Relaxed structures from a DFT study of the reaction Ga(CH3)3(g) → Ga(CH3)2* + CH3* (dissociative adsorption; Ga(CH3)2 goes to the As atom and CH3 to the Ga atom) at two bonded surface atoms (bare Ga and bare As) on clean GaAs(110), strained by −3.0% in its plane

They can include metastable forms and reference structures, such as a clean host or a free molecule. Learned potentials proposed many of the starting structures, and made any amorphous part.

A slab (As30Ga30H12), relaxed in r2SCAN+rVV10 with the first 24 atoms held:
72
Lattice="11.6212 0 0 0 10.9565 0 0 0 27.5" pbc="T T F"
H 0 0.875 6
H 3.874 0.875 6
H 7.747 0.875 6
H 1.937 3.256 6.033
H 5.811 3.256 6.033
H 9.684 3.256 6.033
H 0 6.354 6
H 3.874 6.354 6
H 7.747 6.354 6
H 1.937 8.734 6.033
H 5.811 8.734 6.033
H 9.684 8.734 6.033
Ga 0 0 7.303
Ga 3.874 0 7.303
Ga 7.747 0 7.303
As 1.937 4.109 7.303
As 5.811 4.109 7.303
As 9.684 4.109 7.303
Ga 0 5.478 7.303
Ga 3.874 5.478 7.303
Ga 7.747 5.478 7.303
As 1.937 9.587 7.303
As 5.811 9.587 7.303
As 9.684 9.587 7.303
As 0.003 1.266 9.34
As 3.873 1.267 9.34
As 7.747 1.27 9.336
Ga 1.937 2.684 9.297
Ga 5.809 2.683 9.296
Ga 9.686 2.681 9.294
As 0.001 6.747 9.338
As 3.874 6.745 9.34
As 7.747 6.746 9.338
Ga 1.938 8.161 9.295
Ga 5.81 8.162 9.296
Ga 9.684 8.161 9.296
Ga 0 5.405 11.339
Ga 3.873 5.407 11.344
Ga 7.749 5.403 11.338
Ga 0.001 10.883 11.342
Ga 3.873 10.885 11.343
Ga 7.749 10.886 11.338
As 1.937 3.981 11.371
As 5.81 3.981 11.368
As 9.685 3.979 11.366
As 1.938 9.457 11.369
As 5.812 9.462 11.368
As 9.685 9.46 11.368
As 0 1.271 13.368
As 3.871 1.273 13.368
As 7.746 1.274 13.364
As 3.873 6.75 13.368
As 7.746 6.751 13.364
As 11.62 6.75 13.365
Ga 1.935 2.705 13.485
Ga 5.809 2.704 13.479
Ga 9.683 2.702 13.478
Ga 1.935 8.18 13.48
Ga 5.809 8.183 13.477
Ga 9.682 8.18 13.478
Ga 0.004 5.005 15.005
Ga 3.877 5.004 15.009
Ga 7.751 5.001 14.998
Ga 0.002 10.48 15.007
Ga 3.875 10.48 15.004
Ga 7.749 10.479 15
As 1.938 3.794 15.7
As 5.814 3.794 15.695
As 9.687 3.795 15.694
As 1.938 9.27 15.698
As 5.812 9.271 15.694
As 9.684 9.272 15.696

A slab (As30C3Ga31H21), relaxed in r2SCAN+rVV10 with the first 24 atoms held:
85
Lattice="11.6212 0 0 0 10.9565 0 0 0 27.5" pbc="T T F"
H 0 0.875 6
H 3.874 0.875 6
H 7.747 0.875 6
H 1.937 3.256 6.033
H 5.811 3.256 6.033
H 9.684 3.256 6.033
H 0 6.354 6
H 3.874 6.354 6
H 7.747 6.354 6
H 1.937 8.734 6.033
H 5.811 8.734 6.033
H 9.684 8.734 6.033
Ga 0 0 7.303
Ga 3.874 0 7.303
Ga 7.747 0 7.303
As 1.937 4.109 7.303
As 5.811 4.109 7.303
As 9.684 4.109 7.303
Ga 0 5.478 7.303
Ga 3.874 5.478 7.303
Ga 7.747 5.478 7.303
As 1.937 9.587 7.303
As 5.811 9.587 7.303
As 9.684 9.587 7.303
As 0 1.265 9.342
As 3.873 1.265 9.342
As 7.747 1.268 9.339
Ga 1.937 2.679 9.293
Ga 5.809 2.679 9.293
Ga 9.685 2.68 9.293
As -0.001 6.748 9.337
As 3.874 6.748 9.337
As 7.747 6.746 9.338
Ga 1.937 8.164 9.297
Ga 5.812 8.165 9.3
Ga 9.683 8.165 9.3
Ga 3.88 5.397 11.33
Ga 7.747 5.399 11.335
Ga 11.615 5.397 11.331
As 1.937 3.979 11.366
As 5.813 3.971 11.369
As 9.682 3.972 11.37
As 1.937 9.461 11.367
As 5.815 9.47 11.368
As 9.681 9.47 11.368
Ga 0.001 10.887 11.351
Ga 3.873 10.887 11.351
Ga 7.747 10.899 11.35
As 3.88 6.769 13.332
As 7.748 6.762 13.343
As 11.615 6.77 13.332
As 3.878 1.247 13.39
As 11.617 1.247 13.39
As 7.747 1.272 13.392
Ga 1.937 2.67 13.454
Ga 5.801 2.698 13.485
Ga 9.694 2.698 13.486
Ga 1.937 8.19 13.48
Ga 5.817 8.2 13.481
Ga 9.678 8.2 13.481
Ga 7.747 5.032 14.985
Ga 3.947 5.066 14.994
Ga 11.547 5.066 14.994
Ga 7.747 10.471 15.032
Ga 3.876 10.519 15.13
Ga 11.618 10.52 15.13
As 1.937 3.931 15.597
As 5.83 3.812 15.707
As 9.665 3.812 15.708
As 1.936 9.23 15.676
As 5.819 9.249 15.704
As 9.675 9.249 15.705
H 0.079 1.385 16.313
H 3.802 1.385 16.318
C 0.287 1.268 17.39
C 3.587 1.269 17.394
H 0.478 0.223 17.648
H 3.397 0.223 17.651
Ga 1.937 2.347 17.747
H 4.49 1.599 17.911
H 11.004 1.597 17.903
H 1.05 4.345 19.102
H 2.821 4.339 19.111
C 1.933 3.707 19.164
H 1.926 3.219 20.143

A slab (As30C3Ga31H21), relaxed in r2SCAN+rVV10 with the first 24 atoms held:
85
Lattice="11.6212 0 0 0 10.9565 0 0 0 27.5" pbc="T T F"
H 0 0.875 6
H 3.874 0.875 6
H 7.747 0.875 6
H 1.937 3.256 6.033
H 5.811 3.256 6.033
H 9.684 3.256 6.033
H 0 6.354 6
H 3.874 6.354 6
H 7.747 6.354 6
H 1.937 8.734 6.033
H 5.811 8.734 6.033
H 9.684 8.734 6.033
Ga 0 0 7.303
Ga 3.874 0 7.303
Ga 7.747 0 7.303
As 1.937 4.109 7.303
As 5.811 4.109 7.303
As 9.684 4.109 7.303
Ga 0 5.478 7.303
Ga 3.874 5.478 7.303
Ga 7.747 5.478 7.303
As 1.937 9.587 7.303
As 5.811 9.587 7.303
As 9.684 9.587 7.303
As -0.001 1.267 9.338
As 3.874 1.268 9.338
As 7.747 1.268 9.339
Ga 1.937 2.683 9.293
Ga 5.811 2.685 9.298
Ga 9.684 2.685 9.297
As 0.001 6.745 9.341
As 3.873 6.745 9.342
As 7.748 6.746 9.338
Ga 1.937 8.161 9.298
Ga 5.81 8.159 9.294
Ga 9.685 8.159 9.294
Ga 7.747 5.415 11.346
Ga 3.878 10.872 11.331
Ga 7.747 10.876 11.336
Ga 11.616 10.873 11.333
As 1.937 3.994 11.356
As 5.812 3.989 11.368
As 9.683 3.99 11.367
Ga 3.877 5.416 11.354
Ga 11.618 5.416 11.354
As 5.813 9.448 11.37
As 9.682 9.448 11.37
As 1.936 9.454 11.374
As 3.892 1.269 13.345
As 11.607 1.271 13.346
As 7.749 1.274 13.35
Ga 1.94 2.665 13.42
As 0.003 6.749 13.388
As 3.869 6.747 13.389
As 7.747 6.749 13.381
Ga 5.819 2.71 13.474
Ga 9.677 2.71 13.473
Ga 1.937 8.188 13.499
Ga 5.808 8.181 13.493
Ga 9.686 8.181 13.493
Ga 7.742 4.999 15.021
Ga 3.884 10.499 15.001
Ga 7.75 10.495 14.997
Ga 11.614 10.5 15
Ga 3.872 5.017 15.06
Ga 11.612 5.012 15.051
As 1.931 3.731 15.634
As 5.81 3.774 15.696
As 9.675 3.774 15.696
As 1.938 9.316 15.702
As 5.817 9.291 15.703
As 9.683 9.289 15.703
H 3.776 6.932 16.626
H 0.216 6.884 16.672
C 3.694 6.459 17.613
C 0.302 6.408 17.658
H 11.049 5.781 17.839
H 4.596 5.878 17.811
Ga 2.015 5.474 17.994
H 3.701 7.314 18.3
H 0.246 7.251 18.356
H 2.96 3.368 19.113
H 1.188 3.346 19.166
C 2.07 3.981 19.261
H 2.096 4.369 20.284

A slab (As30C3Ga31H21), relaxed in r2SCAN+rVV10 with the first 24 atoms held:
85
Lattice="11.6212 0 0 0 10.9565 0 0 0 27.5" pbc="T T F"
H 0 0.875 6
H 3.874 0.875 6
H 7.747 0.875 6
H 1.937 3.256 6.033
H 5.811 3.256 6.033
H 9.684 3.256 6.033
H 0 6.354 6
H 3.874 6.354 6
H 7.747 6.354 6
H 1.937 8.734 6.033
H 5.811 8.734 6.033
H 9.684 8.734 6.033
Ga 0 0 7.303
Ga 3.874 0 7.303
Ga 7.747 0 7.303
As 1.937 4.109 7.303
As 5.811 4.109 7.303
As 9.684 4.109 7.303
Ga 0 5.478 7.303
Ga 3.874 5.478 7.303
Ga 7.747 5.478 7.303
As 1.937 9.587 7.303
As 5.811 9.587 7.303
As 9.684 9.587 7.303
As 0.001 1.265 9.34
As 3.875 1.264 9.339
As 7.745 1.269 9.338
Ga 1.939 2.679 9.284
Ga 5.807 2.688 9.298
Ga 9.684 2.683 9.296
As 7.745 6.746 9.336
As 0.002 6.751 9.338
Ga 1.947 8.159 9.298
Ga 5.804 8.155 9.29
Ga 9.682 8.157 9.289
As 3.874 6.733 9.36
As 1.944 4.012 11.329
Ga 7.74 5.417 11.345
Ga 11.618 5.421 11.346
Ga 3.88 10.864 11.33
Ga 7.745 10.877 11.333
Ga 11.618 10.859 11.328
As 5.806 3.994 11.362
As 9.681 3.998 11.361
Ga 3.885 5.437 11.41
As 1.94 9.442 11.383
As 5.814 9.443 11.366
As 9.678 9.446 11.363
As 3.906 1.273 13.339
As 7.728 1.287 13.338
As 11.607 1.276 13.332
Ga 1.952 2.659 13.349
Ga 9.67 2.701 13.45
As 0.014 6.758 13.387
As 7.733 6.75 13.379
Ga 5.808 2.755 13.483
As 3.878 6.682 13.49
Ga 1.988 8.17 13.509
Ga 5.773 8.166 13.48
Ga 9.676 8.17 13.475
Ga 7.702 4.996 15.014
Ga 11.507 4.993 15.001
Ga 3.894 10.504 14.998
Ga 7.751 10.508 14.977
Ga 11.6 10.498 14.974
As 1.986 3.939 15.439
Ga 4.019 5.389 15.591
As 5.811 3.76 15.691
As 9.628 3.763 15.696
As 1.929 9.343 15.704
As 5.828 9.3 15.686
As 9.677 9.285 15.681
H 10.959 1.363 16.905
H 4.379 1.452 16.959
Ga 1.849 2.046 16.964
C 3.809 6.391 17.273
H 2.873 6.948 17.294
H 4.636 7.087 17.416
C 0.128 1.429 17.655
C 3.564 1.441 17.686
H 3.472 0.451 18.134
H 3.814 5.665 18.091
H 0.241 0.471 18.163
H 11.405 2.174 18.381
H 3.856 2.152 18.467
